Computed values

Q: What does HSE03 give for Ag2CoSnO4 in C2/m (AFM, alternating (001) planes)?
A: The magnetic moment is 0.00 μB/atom.

Q: What does PBEsol give for ScTiC2 in R-3m (-1% [0001] uniaxial strain)?
A: The volume is 11.0 Å³/atom.

Q: What does r2SCAN give for RbAuSe in Cmcm ((100) biaxial strain, ε_∥ = +2.4%, ε_⊥ = 0)?
A: The electron effective mass is 0.42 m_e.

Q: What does r2SCAN give for Cd6TeS3Se2 in Cm (-1% (001) biaxial strain)?
A: The theoretical band gap is 0.91 eV.

Q: What does PBE give for NiSi in P63/mmc (started as wurtzite)?
A: The formation energy is -0.02 eV/atom.
In the lab, NiSi (Pnma) shows a formation enthalpy of -89.6 kJ/mol (298 K).

Task: estimate the PBE result for MnGa2Se4 in I-42m (remark: not the ground state).
Answer: lattice constant a 5.531 Å, lattice constant c 11.70 Å, density 4.737 g/cm³ and mean distance to the nearest neighbour 2.474 Å

Task: estimate the PET-OMat-S+D3(BJ) (machine-learned potential) result for HfZr4O10 in I4/m (-0.75% (001) biaxial strain).
Answer: energy relative to the unstrained cell 2.349 meV/atom and mean in-plane stress, positive in tension -4.658 GPa

Task: estimate the rev-vdW-DF2 result for SnCdSSe in Pm.
Answer: formation energy -0.51 eV/atom

Task: estimate the r2SCAN result for InAl2PAs2 in I-4m2 (1 GPa) (remark: doubtful).
Answer: electron effective mass 0.33 m_e

Q: What does PBE give for perovskite-type Mn4C in Pm-3m (on the lattice of Mn4N) (remark: doubtful)?
A: The mean distance to the nearest neighbour is 2.025 Å and the mean distance from the C site to its 6 nearest neighbours is 1.870 Å.

Task: estimate the PBE result for KYS2 in R-3m (1 GPa).
Answer: lowest optical phonon at the zone centre (negative if imaginary) 106.2 cm⁻¹

Task: estimate the PBEsol result for Sr2PbTiO6 in P4mm.
Answer: formation energy -2.44 eV/atom

Task: estimate the PBE result for NaBaZrBiO6 in P4/nmm (-0.5% uniaxial strain along [110]) (remark: doubtful).
Answer: hole mass (harmonic mean over directions) 1.469 m_e

Q: What does PBEsol give for Ru2PtNi in P4/mmm?
A: The bulk modulus is 301 GPa.

Task: estimate the GFN1-xTB (tight binding) result for In3PAs2 in Imm2.
Answer: lowest optical phonon at the zone centre (negative if imaginary) 26.38 cm⁻¹

Q: What does PBEsol give for YAlN2 in R-3m (in the unit cell of YScN2)?
A: The mean distance to the nearest neighbour is 2.293 Å and the mean distance from the Al site to its 6 nearest neighbours is 2.249 Å.

Task: estimate the MACE-MPA-0 (machine-learned potential) result for In2AlN3 in P-3m1 (-2.4% [11-20] uniaxial strain).
Answer: volume 11.4 Å³/atom

Task: estimate the PBEsol result for Ru2Ni2Cu in C2/m.
Answer: shortest distance from Ni to its first shell of neighbours 2.465 Å and longest distance from Ni to its first shell of neighbours 2.642 Å

Q: What does PBEsol give for CdZnSc4O8 in F-43m (at 20 GPa)?
A: The volume is 11.1 Å³/atom.

Task: estimate the rev-vdW-DF2 result for IrAl2 in P4/mmm.
Answer: density of states within about 0.2 eV of the Fermi level 0.305 states/eV per atom and mean Fermi velocity 8.935 10⁵ m/s

Task: estimate the PBEsol result for InGa in R-3m (remark: doubtful).
Answer: density of states within about 0.2 eV of the Fermi level 0.364 states/eV per atom and mean Fermi velocity 13.98 10⁵ m/s

Task: estimate the LDA result for HfPtSi2 in Pmc2_1 (-1.2% (010) biaxial strain) (remark: doubtful: it relaxed to a cell whose proportions differ from the given one's by over 8%).
Answer: volume 15.5 Å³/atom

Q: What does PBEsol give for wolframite NiWO4?
A: The magnetic moment is 0.33 μB/atom.

Task: estimate the PBE result for W4GeSi7 in Pm (-0.8% (001) biaxial strain).
Answer: density of states within about 0.4 eV of the Fermi level 0.148 states/eV per atom, energy relative to the unstrained cell 3.053 meV/atom and mean in-plane stress, positive in tension -4.352 GPa